| Crystal | System | Theory | Remark | Result |
|---|---|---|---|---|
| TiO2 in the amorphous state | reaction Ti-O + H2 → Ti-H + H-O of one molecule with one Ti-O bond, at one 1.87 Å bond picked for a low transition state, with the attacked Ti bonded to 5 O, and the leaving O to 3 Ti at angles of 101° and 124° to the bond | PBE0-D3(BJ) on r2SCAN+rVV10 geometries | a learned potential made the glass; reducing the cations instead may be far more favourable; the attacked bond doesn't fully break | computed Eg(Γ) at the transition state 4.82 eV; computed product-state energy gap of the cell at the Gamma point 4.69 eV |
| Si4O5N2 in the amorphous state | reaction Si-O + NH3 → Si-NH2 + H-O of one molecule with one Si-O bond, at one 1.67 Å bond picked for a low transition state and for a low product, with the attacked Si bonded to 3 O and 1 N, and the leaving O to 2 Si at an angle of 91° to the bond | PBE0-D3(BJ) on r2SCAN+rVV10 geometries | a learned potential made the glass; the molecule is no longer intact at the start | computed supercell band gap at Γ with the unreacted molecule nearby 5.54 eV |
| MgSiO3 in the amorphous state | reaction Si-O + H2O → Si-OH + H-O of one molecule with one Si-O bond, at one 1.55 Å bond picked for a low transition state, with the attacked Si bonded to 4 O, and the leaving O to 1 Si and 1 Mg at an angle of 151° to the bond | r2SCAN+rVV10 | a learned potential made the glass; the attacked bond doesn't fully break | computed Eg(Γ) at the transition state 4.20 eV; computed product-state energy gap of the cell at the Gamma point 4.16 eV |
| organosilicate glass (SiCOH) with CH3/Si = 2/3 (Si27C18O45H54 model) | reaction Si-CH3 + H2O → Si-OH + CH4 of one molecule with one Si-CH3 bond, at one 1.84 Å bond picked as typical, with the attacked Si bonded to 3 O and 1 C, and the leaving C to 3 H and 1 Si at angles of 109°, 110° and 113° to the bond | PBE0-D3(BJ) on r2SCAN+rVV10 geometries | the glass is a bond-switching model | computed band gap at Γ of the host cell before the molecule is added 7.88 eV; computed supercell band gap at Γ with the unreacted molecule nearby 7.61 eV; computed Eg(Γ) at the transition state 6.68 eV; computed product-state energy gap of the cell at the Gamma point 7.98 eV |
| Zr2Al2O7 in the amorphous state | reaction Zr-O + H2O → Zr-OH + H-O of one molecule with one Zr-O bond, at one 2.28 Å bond picked as typical, with the attacked Zr bonded to 8 O, and the leaving O to 2 Al and 2 Zr at angles of 99°, 102° and 135° to the bond | PBE0-D3(BJ) on r2SCAN+rVV10 geometries | a learned potential made the glass | computed band gap at Γ of the host cell before the molecule is added 5.81 eV; computed supercell band gap at Γ with the unreacted molecule nearby 5.83 eV |
| BPSG with an atomic ratio B:P:Si = 3:2:14 (modeled as Si28B6P4O75) | reaction B-O + H2O → B-OH + H-O of one molecule with one B-O bond, at one 1.37 Å bond picked for a low transition state, with the attacked B bonded to 3 O, and the leaving O to 1 B and 1 Si at an angle of 123° to the bond | PBE0-D3(BJ) on r2SCAN+rVV10 geometries | the glass is a bond-switching model | computed band gap at Γ of the host cell before the molecule is added 7.63 eV; computed supercell band gap at Γ with the unreacted molecule nearby 7.85 eV; computed Eg(Γ) at the transition state 7.79 eV; computed product-state energy gap of the cell at the Gamma point 7.32 eV |
| MgAl2O4 in the amorphous state | reaction Al-O + H2O → Al-OH + H-O of one molecule with one Al-O bond, at one 1.78 Å bond picked as typical, with the attacked Al bonded to 4 O, and the leaving O to 3 Al at angles of 112° and 117° to the bond | PBE0-D3(BJ) on r2SCAN+rVV10 geometries | a learned potential made the glass | computed band gap at Γ of the host cell before the molecule is added 5.84 eV; computed supercell band gap at Γ with the unreacted molecule nearby 5.82 eV |
| SiO2 in the amorphous state | reaction Si-O + HF → Si-F + H-O of one molecule with one Si-O bond, at one 1.63 Å bond picked as typical, with the attacked Si bonded to 4 O, and the leaving O to 2 Si at an angle of 126° to the bond | PBE0-D3(BJ) on r2SCAN+rVV10 geometries | a learned potential made the glass | computed band gap at Γ of the host cell before the molecule is added 8.25 eV; computed supercell band gap at Γ with the unreacted molecule nearby 8.22 eV; computed product-state energy gap of the cell at the Gamma point 8.14 eV |
| Y2Si2O7 in the amorphous state | reaction Y-O + H2O → Y-OH + H-O of one molecule with one Y-O bond, at one 2.39 Å bond picked for a low transition state, with the attacked Y bonded to 8 O, and the leaving O to 1 Si and 2 Y at angles of 92° and 112° to the bond | PBE0-D3(BJ) on r2SCAN+rVV10 geometries | a learned potential made the glass; the molecule falls apart with no barrier | computed product-state energy gap of the cell at the Gamma point 6.67 eV |
| Si28B24N54C8H10 model of amorphous SiBCN with 8 at.% hydrogen | reaction B-N + NH3 → B-NH2 + H-N of one molecule with one B-N bond, at one 1.46 Å bond picked for a low transition state, with the attacked B bonded to 1 N and 2 C, and the leaving N to 1 B and 2 Si at angles of 98° and 130° to the bond | PBE0-D3(BJ) on r2SCAN+rVV10 geometries | the glass is a bond-switching model; this glass's gap and easiest reactions may be those of defects; the attacked bond doesn't fully break | computed Eg(Γ) at the transition state 3.71 eV; computed product-state energy gap of the cell at the Gamma point 3.68 eV |
| LaAlO3 in the amorphous state | reaction La-O + NH3 → La-NH2 + H-O of one molecule with one La-O bond, at one 2.45 Å bond picked as typical, with the attacked La bonded to 6 O, and the leaving O to 1 Al and 3 La at angles of 99°, 112° and 121° to the bond | PBE0-D3(BJ) on r2SCAN+rVV10 geometries | a learned potential made the glass; the attacked bond doesn't fully break | computed product-state energy gap of the cell at the Gamma point 5.87 eV |
| HfAl2O5 in the amorphous state | reaction Al-O + HF → Al-F + H-O of one molecule with one Al-O bond, at one 1.82 Å bond picked as typical, with the attacked Al bonded to 5 O, and the leaving O to 3 Al at angles of 98° and 132° to the bond | r2SCAN+rVV10 | a learned potential made the glass | computed band gap at Γ of the host cell before the molecule is added 4.63 eV |